First-principles data

r2SCAN+rVV10 predicts that the (101) surface plane of chalcopyrite SnMgAs2 has a surface energy σ of 0.83 J/m².

r2SCAN predicts that Al2SeS2 in I41md, #109 has a ΔE_f of -1.17 eV per atom.

r2SCAN predicts that the (105) surface plane of Ni2Fe5 in I4/mmm, #139 has a surface energy σ of 2.42 J/m².

optB86b-vdW gives HgP2 in P63/mmc, #194 a magnetic moment per atom of 0.00 μB/atom.